Simulation summary

compound & symmetry & functional & calculated band gap E_g [eV] \\
\hline
Sr2ZrSnO6 & P21/c & HSE06 & 5.99 \\